Compound & Space group & System & Functional & Computed band gap [eV] \\
\hline
Ru$_{2}$PtNi & P4/mmm, No. 123 & +2.4% uniaxial strain along [100] & r2SCAN+rVV10 & 0.00 \\